According to DFT (PBEsol), AgAl7 [Fm-3m] has a density of states within about 0.2 eV of the Fermi energy of 0.307 states/eV per atom. At the MS-B86bl level, TaW2Ru [Pm] shows a density of states within about 0.2 eV of the Fermi energy of 0.852 states/eV per atom and an average Fermi velocity of 4.063 10⁵ m/s. According to r2SCAN+SOC, YTiPdCu [F-43m] (remark: doubtful: the run may have ended in a false, metastable or unconverged electronic or spin state) has a density of states within about 0.2 eV of the Fermi energy of 1.100 states/eV per atom and a highest spin magnetic moment among all atomic sites of 0.006 μ_B. According to DFT-LDA, ordered AgI0.25Cl0.75 [Pm-3m] has an orientationally averaged effective hole mass (harmonic average) of 0.379 m₀, a modulus of rigidity (Hill average) of 11.93 GPa, a VRH Young's modulus of 33.72 GPa, a maximum zone-centre phonon frequency ω_max of the modelled cell of 178.0 cm-1, an isotropic Poisson ratio (VRH) of 0.413 and an isotropic aggregate V_P of 3.520 km/s.